Calculated properties

With r2SCAN with the gap of HSE06, with independent particles, we obtain for half-Heusler HfRhSb an imaginary refractive index k of the film at 365 nm of 2.67 and a film n at 365 nm of 4.37.

With r2SCAN with the gap of HSE06, with independent particles, we obtain for hexagonal Mg3BiN in P63/mmc, no. 194 an imaginary refractive index k of the film at 365 nm of 2.73 and a film n at 365 nm of 3.57.

Calculations on orthorhombic MgZnSi in Cmmm, no. 65 with r2SCAN, with independent particles yield an imaginary refractive index k of the film at 365 nm of 3.75 and a film n at 365 nm of 2.29.

Calculations on V2B in P42/mnm with r2SCAN, with independent particles yield an imaginary refractive index k of the film at 365 nm of 3.24 and a film n at 365 nm of 3.08.

With r2SCAN, with independent particles, we obtain for TiMo2N2 in R-3m an imaginary refractive index k of the film at 365 nm of 2.63 and a film n at 365 nm of 3.36.

Calculations on rhombohedral InGa2AlBi2Sb2 in R3m, no. 160 with r2SCAN, with independent particles yield an imaginary refractive index k of the film at 365 nm of 2.46 and a film n at 365 nm of 4.03.

Calculations on PaRu3C in Pm-3m with r2SCAN+rVV10, with independent particles yield an imaginary refractive index k of the film at 365 nm of 3.25 and a film n at 365 nm of 4.21.

With r2SCAN+U, with independent particles, we obtain for orthorhombic NiPd3O6 in Pmc21, no. 26 an imaginary refractive index k of the film at 365 nm of 1.90 and a film n at 365 nm of 2.46.

Calculations on SrOs3RhB4 in I-4 with r2SCAN, with independent particles yield an imaginary refractive index k of the film at 365 nm of 2.54 and a film n at 365 nm of 2.44.

With r2SCAN, with independent particles, we obtain for rhombohedral ScW3Re in R3m, no. 160 an imaginary refractive index k of the film at 365 nm of 3.42 and a film n at 365 nm of 3.23.

With r2SCAN with the gap of HSE06, with independent particles, we obtain for Ti3TaFe2NiIrAs4 in P2221 an imaginary refractive index k of the film at 365 nm of 2.72 and a film n at 365 nm of 3.99.

With r2SCAN with the gap of HSE06, with independent particles, we obtain for monoclinic DySb3Se4S2 in P21/m, no. 11 an imaginary refractive index k of the film at 365 nm of 2.56 and a film n at 365 nm of 3.77.

Calculations on half-Heusler ZrCoSb in F-43m with r2SCAN with the gap of HSE06, with independent particles yield an imaginary refractive index k of the film at 365 nm of 3.16 and a film n at 365 nm of 4.90.

Calculations on cubic FeHfTe in F-43m, no. 216 with r2SCAN with the gap of HSE06, with independent particles yield an imaginary refractive index k of the film at 365 nm of 3.24 and a film n at 365 nm of 4.97.

With r2SCAN, with independent particles, we obtain for orthorhombic Re3B in Cmcm, no. 63 an imaginary refractive index k of the film at 365 nm of 2.99 and a film n at 365 nm of 3.34.

With r2SCAN with the gap of HSE06, with independent particles, we obtain for monoclinic Cu2MgO4 in P2/c, no. 13 an imaginary refractive index k of the film at 365 nm of 0.56 and a film n at 365 nm of 2.89.